Computed values

Formula & Symmetry & Case & Method & Remark & Result \\
\hline
the gas-phase ligand exchange GeH4 + BCl3 → GeH3Cl + BHCl2 & - & - & PW6B95-D3(BJ)//ωB97X-D3(BJ) & not checked against measurements & Δ‡H at 298 K (singlet PES, referenced to separated reactants) 99.5 kJ mol⁻¹ \\
NH2/NH-terminated β-Si3N4(0001) (6.0 NH2 nm⁻², 6.0 NH nm⁻²) & - & band of the rock of CH3 bonded to N (mixed with the antisymmetric N-C stretch of CH3 bonded to N; the 2nd highest in wavenumber of 3 such; 2 modes per cell) at the reacting site after the step N-H* + HfCp(NMe2)3 → N-Hf(C5H5)(NMe2)2* + HNMe2, supercell cross-section 1.5 nm² & r2SCAN+rVV10 & such values missed their lab check in r2SCAN+rVV10; the product may have lower forms & lower end of the band's harmonic frequency range 1150 cm⁻¹; maximum harmonic wavenumber among the band's modes 1157 cm⁻¹ \\
aqueous oxidation of the Si-H bond of an edge Si(OH)-H group on an H-capped ten-atom silicon cage modelling the Si(100) face, by H2O2 with HCl & - & single-step oxidation, alternative to the lowest path found, 3 added explicit waters, 1 M preassembled etchant & PBE0-D3(BJ)/SMD//B3LYP-D4 & this method missed its lab check & maximum Gibbs energy rise from the reactants or any minimum to a later transition state at 25 °C 93.7 kJ mol⁻¹ \\
AlAs (F-43m) with S on 6.25% of the As sites (1.4×10²¹ cm⁻³) & - & periodic array of neutral dopants, at the undoped r2SCAN lattice, no spin-orbit coupling & TASK on r2SCAN geometries & the same calculation in HSE06 missed its lab check & E_F − E_V 2.954 eV; m*_e,opt 0.409 m_e; bare plasma frequency ω_p 2.14 eV \\
intermediate of the gas-phase ligand exchange AlH(CH3)2 + Al(N(CH3)2)3 → Al(N(CH3)2)(CH3)2 + AlH(N(CH3)2)2 & - & S = 0, new bonds formed and old bonds not yet broken & ωB97M-V//ωB97X-D3(BJ) & not checked against measurements & relative enthalpy at 298 K (vs. separated reactants) -170.5 kJ mol⁻¹ \\
adsorbate-free Ru(0001) & - & band of the O-C stretch of CH3 bonded to O (one mode per cell) at the reacting site before the step OMe* → H2C=O* + H* (earlier: OMe is adsorbed alone), supercell cross-section 1.0 nm² & rev-vdW-DF2 & not checked against measurements & absolute IR intensity A per cell (E-field perpendicular to the surface) 50 km/mol \\
ordered Ga0.875Al0.125As & F-43m, no. 216 & yttrium atom occupying an aluminum lattice site (Y_Al), ordered alloy, chemical potentials referenced to the elemental phases & hybrid DFT (HSE06) & a hybrid suits this metal reservoir poorly; not checked against measurements & formation energy (E_F = E_g/2) 0.07 eV; defect charge state q (E_F at midgap) 0.00 e; formation energy (charge 0, Fermi level at VBM) 0.07 eV \\
transition state of the gas-phase ligand exchange Mo((CH3)3CN)2Cl2 + SiH3N(CH3)2 → Mo((CH3)3CN)2(N(CH3)2)Cl + SiH3Cl & - & reaction path with 2S+1 = 1 & ωB97X-D3(BJ) & - & length of the Mo-Cl bond being cleaved 3.41 Å; Mo-Cl Mayer bond order (breaking bond) 0.11; length of the Si-N bond being cleaved 2.92 Å; Si-N Mayer bond order (breaking bond) 0.06; distance between the Mo and N atoms of the bond being made 1.97 Å; MBO(Mo···N) for the bond being formed 0.83 \\